First-principles data

Formula & Case & Functional & Remark & Energy penalty for distortion of the host sheet [eV] & Total magnetization [Bohr magnetons] \\
\hline
P/1H-WSe$_2$ (one P atom, pristine free-standing monolayer) & transition-state structure for through-plane transport & r²SCAN+rVV10 & bonds of the sheet break open & 6.90 & 1 \\